DFT results

| Compound | Case | Functional | Remark | Result |
|---|---|---|---|---|
| Fe_Ga-H complex near the a-SiO₂/a-InGaZnO₄ interface | within non-crystalline InGaZnO₄, 2.6 Å from interface no. 1 | DFT-r2SCAN | one site in one model; includes a wider rearrangement of the stack; not checked against measurements | energy required to remove the H atom to a free neutral atom at fixed defect charge +2 4.50 eV; dissociation energy for release of a free H atom, EF = E_VBM of a-InGaZnO₄ 4.71 eV |
| an N dangling bond (backed by two Si and one Al) with added H near the interface of Si3N4 on the polar faces of Al0.25Ga0.75N | 1.1 Å into the amorphous Si3N4 from interface 1, the metal face, (0001), of Al0.25Ga0.75N against Si3N4 | DFT-r2SCAN | one site in one model; the carrier is trapped on other atoms nearby; a lower structure may be missing; not checked against measurements | energy required to remove the H atom to a free neutral atom at fixed defect charge 0 4.14 eV; E_bind(H) (relative to the isolated atom, εF at the VBM of Al₀.₂₅Ga₀.₇₅N, positive if exothermic) 4.14 eV |
| N_O-H complex near the a-Al₂O₃/a-InGaZn₄O₇ interface | within non-crystalline InGaZn₄O₇, 2.2 Å from interface no. 1 | DFT-HSE06 | one site in one model; the passivant doesn't stay bonded at the defect; its depth differs with its charge; not checked against measurements | energy required to remove the H atom to a free neutral atom at fixed defect charge +1 4.76 eV |
| oxygen vacancy with incorporated hydrogen near the interface between amorphous Al₂O₃ and the amorphous SiO₂ beneath it | within non-crystalline Al₂O₃, 2.6 Å from interface no. 1 | DFT-r2SCAN | one site in one model; not checked against measurements | energy required to remove the H atom to a free neutral atom at fixed defect charge +1 3.69 eV |
| Ge_In-H complex near the a-HfO₂/a-In₂O₃ interface | within non-crystalline In₂O₃, 3.1 Å from interface no. 1 | DFT-r2SCAN | one site in one model; includes a wider rearrangement of the stack; its depth differs with its charge; not checked against measurements | dissociation energy for release of a free H atom, EF = E_VBM of a-In₂O₃ 4.80 eV; H binding energy with EF at midgap of a-In₂O₃ (free-atom reference, positive = bound) 4.24 eV |